Task: estimate the r2SCAN with HSE06 band edges result for Se on As's site in Cu6Zn3As4S12 (R3) (site 9b at 0.16 0.12 1.0, in the growth that favours it most) (remark: further charges may be stable).
Answer: formation energy with Fermi level at valence band top (charge +1) 1.18 eV, formation energy with Fermi level at valence band top (charge 0) 1.54 eV, formation energy with Fermi level at valence band top (charge -1) 2.30 eV, formation energy with Fermi level at valence band top (charge -2) 3.68 eV and formation energy with Fermi level at valence band top (charge -3) 4.99 eV

Q: What does DFT-r2SCAN give for a random alloy of Cu2ZnGe0.125Sn0.875S4 (I-42m)?
A: The volume is 19.6 Å³ per atom.

Task: estimate the DFT-r2SCAN result for an AuCaP(10-12) slab (P63/mmc) (outermost layer AuP, subsurface 2 Ca).
Answer: tensile surface stress averaged over directions -0.1 N/m

Q: What does DFT-HSE06 give for a BaGe7P12(11-20) slab (R-3) (outermost layer Ge, subsurface P, from the bulk band edges)?
A: The electron affinity is 3.45 eV.

Q: What does r2SCAN+U give for the (100) surface of BaMnB2O5 (P21/c) (ending in O over Ba)?
A: The empty surface states below conduction bottom is 0.71 eV and the tensile surface stress averaged over directions is -1.2 N/m.

Task: estimate the DFT-r2SCAN result for the (010) surface of In2Mo3O12 (Pbcn) (ending in 4 O over Mo and 2 Mo).
Answer: filled surface states above valence top 2.16 eV and tensile surface stress averaged over directions 0.3 N/m

Q: What does r2SCAN+rVV10 give for a chalcostibite copper antimony disulfide(001) slab (outermost layer CuS, subsurface S)?
A: The calculated gap at face is 0.98 eV.

Task: estimate the DFT-HSE06 result for the (001) surface of Sr(AsF6)F (P-1) (ending in F over F, from the bulk band edges).
Answer: electron affinity 3.75 eV

Q: What does r2SCAN with HSE06 band edges give for the point defect V_Cd in ordered Cd0.5Zn0.5S (Pna21) (remark: further charges may be stable)?
A: The zero phonon line (electron capture at charge -1) is 1.49 eV, the relaxation energy (electron capture at charge -1) is 0.33 eV, the mean phonon energy (electron capture at charge -1) is 24 meV, the lower bound on the Huang Rhys factor (electron capture at charge -1) is 14.0, the classical barrier to nonradiative capture (electron capture at charge -1) is 0.99 eV and the emission peak if radiative (electron capture at charge -1) is 1.15 eV.

Task: estimate the r2SCAN with HSE06 band edges result for the point defect C_N in N3ScW (P21/m) (Wyckoff position 2e at (0.63, 0.25, 0.11)) (remark: further charges may be stable).
Answer: unpaired electrons (charge +3) 0.00, unpaired electrons (charge +2) 1, unpaired electrons (charge 0) 1 and unpaired electrons (charge -1) 0.00

Q: What does DFT-HSE06 give for a BaCaF7Fe(001) slab (P2/c) (outermost layer 3 F, subsurface Ba, from the bulk band edges)?
A: The electron affinity is 3.05 eV.

Q: What does DFT-r2SCAN give for an Al2Au4La3(010) slab (C2/m) (outermost layer Al2Au4La3, subsurface Al2Au4La3)?
A: The surface energy is 1.17 J/m².

Q: What does r2SCAN with HSE06 band edges give for Ag vacancy in Ag2SiO3 (P212121) (site 4a at 0.02 0.09 0.28, in equilibrium with the phases into which the crystal would decompose) (remark: further charges may be stable)?
A: The formation energy with Fermi level at valence band top (charge 0) is 1.01 eV and the formation energy with Fermi level at valence band top (charge -1) is 1.76 eV.

Task: estimate the r2SCAN with HSE06 band edges result for the point defect Cl_S in Al2BiS4 (P4/nnc) (remark: further charges may be stable).
Answer: emission width at 300 K (hole capture at charge -1) 0.61 eV

Task: estimate the DFT-HSE06 result for interstitial iron (Fe_i) diffusion in α-quartz silicon dioxide (singly positive, unpaired electrons: 3) (remark: this method missed its lab check).
Answer: migration barrier (along [0 0 1]) 0.13 eV

Task: estimate the r2SCAN+U result for an AgCoO4Pt(110) slab (Imma) (outermost layer half a layer of Ag, subsurface O).
Answer: calculated gap at face 0.47 eV